Computed values

| Compound | Space group | Method | Enthalpy of formation [eV per atom] |
|---|---|---|---|
| Cs$_3$PdBr$_5$ | No. 127 | r²SCAN+rVV10 | -1.5 |
| Hf$_4$C$_3$S | No. 166 | r2SCAN | -1.2 |
| NaW$_2$O$_2$Br$_6$ | No. 44 | r²SCAN+U+rVV10 | -1.2 |
| LaCoAsO$_6$ | No. 5 | r²SCAN+U | -2.1 |
| Sr$_2$Pd$_5$Cu$_5$ | No. 47 | r2SCAN | -0.4 |
| BaPr$_2$PtO$_5$ | No. 127 | r2SCAN | -2.8 |
| KNa$_2$AcBr$_6$ | No. 146 | r²SCAN+rVV10 | -2.0 |
| VFeSi | Pnma | r2SCAN | -0.4 |
| InGaAlSb$_3$ | No. 44 | r²SCAN+rVV10 | -0.2 |
| Ba$_2$Cu(AsO$_4$)$_2$ | No. 2 | r²SCAN+U | -2.1 |
| CaTaNi$_{10}$ | No. 47 | r2SCAN | -0.1 |
| Cd$_5$MnCl$_{12}$ | No. 12 | r²SCAN+U+rVV10 | -1.4 |
| RbO$_3$ | No. 14 | r2SCAN | -0.7 |
| Pr$_3$Si$_2$S$_8$I | No. 15 | r2SCAN | -1.7 |
| YRh$_2$Cu$_3$ | No. 191 | r2SCAN | -0.3 |
| YPd$_2$Sn$_2$ | No. 139 | r2SCAN | -0.7 |
| Eu$_3$Os$_4$Ge$_{13}$ | No. 223 | r2SCAN | -0.2 |
| NiCoFeF6 | P42nm | r²SCAN+U | -2.4 |
| Sc4CuAl3 | P4/mmm | r2SCAN | -0.4 |
| Pu2Ti2O7 | C2/m | r²SCAN+U | -3.4 |
| MoFe$_{14}$Ge | No. 65 | r2SCAN | 0.0 |
| LaYSb2O8 | I-4 | r2SCAN | -2.5 |
| Na$_4$TlCe$_3$S$_8$ | No. 166 | r2SCAN | -1.7 |
| Sr$_6$Bi$_2$PN | No. 14 | r²SCAN+rVV10 | -1.1 |